DFT results

* Ca<sub>2</sub>HfO<sub>4</sub> in Pbam, neutral V<sub>O</sub> defect, 4g position, fractional coordinates 0.23, 0.04, 0, O-rich chemical potential: DFT (r2SCAN) unrelaxed E<sub>form</sub> 7.11 eV, net moment change 0.0 μB
* Ti<sub>2</sub>In<sub>2</sub>N(0001) slab in R-3m, In-terminated, with Ti beneath: DFT (r2SCAN) surface energy σ 0.80 J/m2
* InSiTe<sub>3</sub> in C2/m, O<sub>Te</sub> defect, 8j position, fractional coordinates 0.24, 0.17, 0.74, at the defect's most favourable allowed chemical potentials: r2SCAN+rVV10 with HSE06 band edges formation energy in the +2 charge state with the Fermi level at the valence band maximum 1.28 eV, formation energy in the 0 charge state with the Fermi level at the valence band maximum 2.23 eV
* AcScF6 in R-3, F vacancy: DD-RSH-CAM (+/0) thermodynamic transition level above the valence band edge 10.59 eV, (+/0) thermodynamic transition level below the conduction band edge 2.83 eV, (0/-) thermodynamic transition level above the valence band edge 11.63 eV, (0/-) thermodynamic transition level below the conduction band edge 1.78 eV
* rutile germania, interstitial Pd (Pd<sub>i</sub>) diffusion, 2+ charge state: DFT (r2SCAN) energy barrier for migration along [0 0 1] 0.88 eV, three-dimensional diffusion barrier (upper limit) 1.54 eV
* RuC4O4 in Ibam, self-trapped hole: r2SCAN+rVV10 (remark: no self-trapped carrier was found) trapping energy 0.00 eV
* SnAs in C2/m: hybrid DFT (HSE06) computed electronic band gap of a single layer 1.81 eV
* ottemannite tin sesquisulfide(001) slab, S-terminated, with Sn beneath, from the bulk band edges: hybrid DFT (HSE06) ionisation energy 5.60 eV; vs measured: Sn2S3 (Pnma): ionisation energy = 4.66 eV (single crystal, 300 K, XPS)